Computed values

At the ωB97M-V//ωB97X-D3(BJ) level, the gas-phase ligand exchange CuCl + AlH(CH3)2 → CuH + Al(CH3)2Cl shows an Eckart κ(T) for the highest transition state at T = 100 °C of 1, an Eckart κ(T) for the highest transition state at T = 200 °C of 1, an Eckart κ(T) for the highest transition state at T = 300 °C of 1 and an Eckart κ(T) for the highest transition state at T = 400 °C of 1. At the rev-vdW-DF2//r2SCAN+rVV10 level, the reaction H2S(g) → S(surface) + H2(g) on S/Al(111) with 4.8 S atoms nm⁻² adsorbed on the originally clean surface (surface area of 0.83 nm² per cell) (remark: r2SCAN+rVV10 missed its lab check) shows an average reaction energy from zero to this coverage of -1.71 eV. At the r2SCAN level, interstitial O at the Σ7 (321)[-111] symmetric tilt grain boundary in bcc W (one O atom per 0.38 nm² of boundary, pulled along its normal at 0 K with the lateral lattice held, 60-site bicrystal 5.5 Å across at its narrowest with boundaries 13 Å apart, strain counted from the clean bicrystal's length) (remark: not fully relaxed) shows a max. cavity radius r_max (to nearest nucleus, ε = 12%) of 2.7 Å and a largest lateral slip between neighbouring atoms (at 12% strain) of 1.1 Å. According to HSE06 on r2SCAN geometries, an O atom (bonded to 3 Ga at 1.83 to 2.11 Å) in InGaZnO4 in the amorphous phase (quenched structure 1, no defects) (remark: such values missed their lab check; a learned potential made the glass) has a ¹⁷O quadrupole coupling C_Q (eQV_zz/h) of 6.21 MHz. According to PBE0-D3(BJ), the gas-phase reaction Zr(NH2)(NMe2)3 → Zr(NH2)(NMe2)2 + NMe2 has a length of the Zr-N bond to the dissociating ligand before dissociation of 2.050 Å, a Wiberg-Mayer bond order to the leaving group (total) of 0.96, a relaxed stretching force constant of the bond being broken of 282 N/m, a net Bader charge on the leaving group in the reactant of -0.59 e and an electronic dissociation energy with fragments kept at their geometries in the reactant of 386 kJ/mol. At the transition-state theory on RPBE//r2SCAN+rVV10 level, the etch step (*Si)(*SiH)2SiF + HF(g) → (*SiH)2SiF2 + *SiH (HF breaking the Si-Si back bond) on (110) surface of silicon with every outermost atom terminated by a single hydrogen atom (simulation cell of 1.25 nm²) (remark: r2SCAN+rVV10 missed its lab check on barriers) shows a log10(r/s⁻¹) for barrier crossing per vacant site from the gas at 1 Torr and 25 °C of -26.6, a log10(r/s⁻¹) for barrier crossing per vacant site from the gas at 1 Torr and 250 °C of -13.8 and a log10(r/s⁻¹) for barrier crossing per vacant site from the gas at 1 Torr and 600 °C of -6.9. According to r2SCAN, La_i in a-SiCN:H ([H] = 39 at.%) (charge state +2, averaged over the lowest-energy site in each cell) (remark: this method missed its lab check; the glass is a bond-switching model) has a nearest-neighbour distance from La of 2.38 Å. According to rev-vdW-DF2//r2SCAN+rVV10, bis(cyclopentadienyl)ruthenium adsorbed on a full inhibitor layer of acetic acid (bound by AcOH → C2H3O2* + ½ H2; 7.6 per nm²) on pristine Ru(0001) (A = 1.57 nm² per cell) (remark: not checked against measurements) has an energy of molecular adsorption, with negative values meaning bound of -0.32 eV. According to transition-state theory on ωB97M-V//r2SCAN+rVV10, the reaction SnCl4 → SnCl3* + Cl* (opening one of the surface's Si-O bonds) on dehydrated amorphous SiO2 with 1.4 free OH groups per nm² and strained, exposed Si atoms (A = 1.45 nm², P = 10 Pa) (remark: r2SCAN+rVV10 missed its lab check on sticking probabilities; an unconfirmed saddle; one patch of a glass that a learned potential made; the slab has a lower form; with estimated vibrations) has a common logarithm of the net per-site reaction rate in s⁻¹ at 150 °C, competition from other reactions ignored of 2.2, a common logarithm of the net per-site reaction rate in s⁻¹ at 250 °C, competition from other reactions ignored of 1.8, a common logarithm of the net per-site reaction rate in s⁻¹ at 350 °C, competition from other reactions ignored of 1.5 and a common logarithm of the net per-site reaction rate in s⁻¹ at 450 °C, competition from other reactions ignored of 1.4. At the BEEF-vdW on rescaled rev-vdW-DF2 geometries level, one Br atom replacing one Al atom 4.0 Å under the Al-terminated (110) face of Al3Ta (remark: the same calculation in rev-vdW-DF2 missed its lab check on pure metals) shows an incorporation energy of Br in place of Al (Br supplied by gaseous HBr minus ½ H2, displaced atom going to crystalline Al) of 4.25 eV. At the r2SCAN level, an extra Mo atom in fluorosilicate glass (SiOF) with 7% F (charge +2, mean over cells' lowest sites) (remark: this method missed its lab check; the glass is a bond-switching model) shows a nearest-neighbour distance from Mo of 2.17 Å. According to optB88-vdW//r2SCAN+rVV10, the reaction [CHO2]* + Mo(CO)6 → [CHO2]Mo(CO)5* + CO at a full inhibitor layer of HCOOH (bound by HCOOH + OH* → CHO2* + H2O; 4.5 per nm²) on amorphous Al2O3 with 7.2×10¹⁴ OH/cm² (A = 1.11 nm² per cell) (remark: not checked against measurements; one patch of a glass that a learned potential made; the slab has a lower form) has an apparent barrier (transition state vs. separated reactants) of 0.55 eV, an activation energy from the adsorbed state of 1.30 eV, a ΔE_rxn (separated reactants → adsorbed products) of -0.02 eV and an energy of the separated products relative to the separated reactants of 0.13 eV. According to DLPNO-CCSD(T)/CBS//B3LYP-D4 plus ωB97M-V/SMD solvation, the aqueous cleavage of the Si-H bond of SiH(SiH3)2-H (a cluster model of silicon) by F⁻ (4 further explicit waters, etchant at 1 mol/L, associative path) (remark: this method missed its lab check) has a relative Gibbs energy of the pre-reactive complex (25 °C, separated reactants as zero) of 31.3 kJ/mol, a free energy of the Si–F bond-forming transition state TS1 relative to the isolated reactants at 25 °C of 79.2 kJ/mol, a ΔG of the adduct intermediate with respect to the separate reactants at 25 °C of 62.9 kJ/mol, a ΔG‡ of TS2 (Si–H scission with H transfer, 25 °C) measured from the separated reactants of 123.2 kJ/mol and a ΔGPC relative to isolated reactants (T = 25 °C) of 2.2 kJ/mol. At the scalar-relativistic r2SCAN level, an isolated pair of neutral Cu and Rb atoms (lowest electronic state found) shows an E_HOMO at R = 1.2 Å of -3.39 eV, an E_HOMO at R = 1.3 Å of -3.36 eV, an E_HOMO at R = 1.4 Å of -3.34 eV, an E_HOMO at R = 1.5 Å of -3.33 eV, an E_HOMO at R = 1.6 Å of -3.35 eV and an E_HOMO at R = 1.8 Å of -3.42 eV. At the PBE0-D3(BJ)/SMD//B3LYP-D4 level, the aqueous cleavage of the Si-N bond of Si(NH2)3-NHSiH3 (a cluster model of silicon nitride) by H2PO4⁻ (3 further explicit waters, etchant at 1 mol/L, associative path) (remark: this method missed its lab check; the change with temperature is unreliable; probably overstates the barrier, as another protonated group would leave first; ωB97M-V's Si-N barriers are far below those from measured etch rates) shows a lg(k/s⁻¹) per bond from Eyring theory at 80 °C and c(etchant) = 1 mol/L of 5.8 and a lg(k/s⁻¹) per bond from Eyring theory at 160 °C and c(etchant) = 1 mol/L of 6.1. According to ωB97X-D3(BJ), gaseous Pt(CH2CHCH2)Cl has a μ_tot of 5.45 D. At the r2SCAN on r2SCAN+rVV10 geometries level, a freestanding ZrO2 membrane with (112) faces and 8 cation layers, derived from the tetragonal P42/nmc polymorph (indices w.r.t. 3.6×3.6×5.2 Å cell, O swapped for 2 F on both sides, 2× per side per 37 Å²) (remark: not checked against measurements) shows a specific surface energy (mean of both faces, relative to the crystal and free HF and H2O at 0 K) of -0.66 J/m2, a relative energy ΔE with the bulk m-phase (P21/c) and isolated HF and H2O at 0 K as reference states of -109.6 meV per cation, a relative energy of the parent bulk polymorph, referenced to bulk monoclinic P21/c of 79.8 meV per cation, an oxygen-to-fluorine substitution energy of the bare film per O replaced by 2 F (reactant HF, byproduct H2O, negative if favorable) of -2.733 eV and an absolute electrostatic potential energy difference between the vacuum regions on either side of the slab of 0.00 eV. At the LAK on r2SCAN geometries level, an O atom (bonded to 2 In and 1 Ga; 3.74 Å from the defect) at interstitial H (charge +1; as a hydroxyl; nearest metals Ga at 2.4 Å, In at 2.5 Å, Ga at 2.7 Å, Ga at 2.8 Å and In at 3.2 Å) in non-crystalline In–Ga–Zn oxide with [In]:[Ga]:[Zn] = 2:2:1 (remark: such values missed their lab check; a learned potential made the glass) shows a ¹⁷O quadrupole coupling C_Q (eQV_zz/h) of 3.31 MHz. At the B3LYP-D4/C-PCM with no outer waters level, [Zn(C6H5N3)(H2O)5]²⁺(aq) (octahedral, singlet, ligand bound by 1 ring N, protonated at ring N; ligand, in any protonation state: benzotriazole) shows a bond distance from Zn to the endocyclic N atom of the ligand of 2.087 Å, a shortest zinc–water bond length of 2.139 Å and a length of the longest zinc–water bond of 2.160 Å. According to ωB97X-D3(BJ), gaseous TeCl(OiPr)⁻ (doublet, anion of: chloro(isopropoxo)tellurium) has a ZPVE of 2.668 eV. According to PBEsol, Lu2Ni2In in P4/mbm (r2SCAN structure) has a mean Fermi velocity vF of 4.63 ×10⁵ m/s. According to PBE0-D3(BJ)/SMD//B3LYP-D4, H2O2-mediated Al–O bond scission in the Al2O3 model cluster Al(OH)F(H2O)-OAl(OH)2(H2O) in water without cleavage of the etchant's O–O bond (3 additional explicit waters, etchant concentration 1 mol/L, via initial coordination of the entering group to the metal) (remark: this method missed its lab check; includes the metal's uptake of water; the metal may hold too few waters; forms with a further bridge, which can be much lower, were left out) has a relative Gibbs energy of the pre-reactive complex (25 °C, separated reactants as zero) of -14.5 kJ/mol, a free energy of the Al–O bond-forming transition state TS1 relative to the isolated reactants at 25 °C of 6.3 kJ/mol, a relative Gibbs energy of intermediate 1 (bond intact, new group other than H2O on the metal center, 25 °C, separated reactants = 0) of -6.4 kJ/mol, a Gibbs free energy of TS2 (3 H transfers) relative to the separated reactants at 25 °C of 9.8 kJ/mol, a G(INT2) − G(separated reactants) at 25 °C (bond intact, new non-aqua ligand on the metal) of -12.4 kJ/mol and a ΔG(TS3, Al–O cleavage) vs. separated reactants at 25 °C of 25.3 kJ/mol. At the PBE0-D3(BJ)//ωB97X-D3(BJ) level, the gas-phase dissociation BH(OH)2 → B(OH)2 + H (remark: not checked against measurements) shows a BDE(0 K) of 4.33 eV. According to r2SCAN, an In atom (bonded to 6 O; 2.71 Å from the defect) at interstitial H (charge -1; as H on metal; nearest metals In at 1.8 Å, Ga at 2.6 Å, Zn at 2.7 Å, Zn at 2.7 Å and In at 2.7 Å) in non-crystalline In–Ga–Zn oxide with [In]:[Ga]:[Zn] = 2:1:1 (remark: such values missed their lab check, which had only other elements; a learned potential made the glass; usually not the lowest form at this charge; includes a lasting rearrangement of the glass) has a C_Q(¹¹⁵In) of -179 MHz and an asymmetry parameter η of the electric field gradient tensor of 0.49. According to DD-PBE0, one F atom replacing one O atom in amorphous In-Ga-Zn oxide (In:Ga:Zn atomic ratio 3:2:1) (on a host O site, original nearest neighbours Ga (1.85 Å), Ga (1.88 Å) and In (2.20 Å)) (remark: a learned potential made the glass; not checked against measurements; one site in one model) has a (−/+) CTL below the CBM of -0.77 eV. According to ωB97M-V//ωB97X-D3(BJ), gaseous AlMe2(NHtBu) (name: (tert-butylamido)dimethylaluminium) has a vertical IP of 8.53 eV. According to PBEsol ΔSCF on r2SCAN+rVV10 geometries, a C atom (in C2H3O2; bonded to 2 O and C) of reacted acetic acid (split into C2H3O2 (on Hf) and H (on O)) on hydroxylated (-111) face of monoclinic-phase HfO2 bearing 2.3 terminal and 2.3 bridging OH groups per square nanometer (adsorbed at a surface density of 0.76 × 10¹⁴ per cm²) (remark: not checked against measurements; other products may be lower; less sure, as electrons probably drifted into a level that the hole pulls down) has a C 1s core-level shift with respect to C bound to 2 O and another C in gaseous AcOH of -1.40 eV. At the r2SCAN-D4//ωB97X-D3(BJ) level, gaseous CF2Br (name: bromodifluoromethyl radical) shows an IP_ad of 8.43 eV. According to ωB97X-D3(BJ), the gas-phase protonolysis TS for TaBr5 + CH3OH → Ta(CH3O)Br4 + HBr (reaction path with 2S+1 = 1) has a magnitude of the imaginary wavenumber of 701 1/cm and a Hirshfeld fragment charge (first reactant) of -0.04 e. At the HSE06 level, interstitial Li (Li_i) in zinc selenide (remark: a lower state may be missing; this method missed its lab check) shows a highest thermodynamically stable charge state of 1 e and a minimum stable charge q_min of 0.00 e. At the LDA level, yttrium-doped Ga0.75Sc0.25N, rocksalt phase, doping level 8.33% of cation sites (no applied stress, one SQS realization with cell contents Ga32Sc12Y4N48) (remark: not checked against measurements) shows an a of 4.322 Å. According to transition-state theory on PBEsol with r2SCAN+rVV10's prefactor, a single Pt adatom on bare AlN(10-10) (remark: the same calculation in r2SCAN+rVV10 missed its lab check on barriers) has a hop frequency per pathway in the second easiest direction at 25 °C of 6.7e-15 s⁻¹, a hop frequency per pathway in the second easiest direction at 100 °C of 1.5e-09 s⁻¹, a hop frequency per pathway in the second easiest direction at 250 °C of 0.0020 s⁻¹ and a hop frequency per pathway in the second easiest direction at 400 °C of 4.8 s⁻¹.